Computed values

* Nd2Ta2O7Cl2 (space group C2/m): HSE (remark: 4f levels left out) theoretical least direct gap 4.69 eV, theoretical band gap with spin-orbit coupling 4.62 eV, theoretical least direct gap with spin-orbit coupling 4.62 eV
* CrNb3(PO4)6 (space group R3): HSE theoretical least direct gap 3.96 eV
* RaAg2SnS4 (space group I222): HSE theoretical least direct gap 2.03 eV, theoretical band gap with spin-orbit coupling 1.44 eV, theoretical least direct gap with spin-orbit coupling 2.03 eV
* Mn2TiO6 (space group C2/m): HSE theoretical least direct gap 3.73 eV
* CuAl2Cr3Se8 (space group R3m): HSE theoretical least direct gap 1.62 eV
* Cs2CaSnF6 (space group Fm-3m): HSE theoretical least direct gap 5.64 eV, theoretical band gap with spin-orbit coupling 5.29 eV, theoretical least direct gap with spin-orbit coupling 5.51 eV
* cubic Cr3B7O13Cl boracite: r2SCAN+U theoretical least direct gap 2.76 eV
* Cs2MgTiS4 (space group Fddd): HSE theoretical least direct gap 3.29 eV, theoretical band gap with spin-orbit coupling 3.29 eV